Computed values

Crystal & Space group & Case & Method & Remark & Result \\
\hline
Ti2GeO6 & Ibam & holes & HSE06+SOC & The holes are so heavy that they may hop rather than move in bands, which the calculation assumes & Seebeck coefficient at 600 K and a carrier concentration of 1e+18 cm⁻³ 809 μV K⁻¹; Seebeck coefficient at 600 K and a carrier concentration of 1e+19 cm⁻³ 610 μV K⁻¹; Seebeck coefficient at 600 K and a carrier concentration of 1e+20 cm⁻³ 412 μV K⁻¹; Seebeck coefficient at 600 K and a carrier concentration of 1e+21 cm⁻³ 217 μV K⁻¹ \\
CrSnIrO$_6$ & P4$_2$nm & at a temperature of 300 K & r2SCAN+U & - & phononic part of the thermal conductivity 33 W/m-K; isotopically pure lattice thermal conductivity 33 W/m-K; phonon thermal conductivity for a grain size of 100 nm 14 W/m-K; lattice component of thermal diffusivity 12 mm²/s; isochoric heat capacity Cv 2.73 MJ/(m³ K); heat-capacity-weighted phonon–phonon linewidth in per cent of frequency 0.62 \\
TaW$_7$ & Im$\bar{3}$m & - & r2SCAN & - & F$_{vib}$(50 K) 30 meV per atom; F$_{vib}$(100 K) 28 meV per atom; F$_{vib}$(200 K) 10 meV per atom; F$_{vib}$(298 K) -18 meV per atom; F$_{vib}$(600 K) -148 meV per atom; F$_{vib}$(1000 K) -380 meV per atom \\
NiPd$_3$S$_4$ & P4$_2$/m & at a temperature of 300 K & r2SCAN & - & percentage ratio of third-order to harmonic forces under classical thermal sampling 15; 4ph percentage of the scattering rate of heat-carrying modes 12; off-diagonal contribution to lattice thermal conductivity in percent 1 \\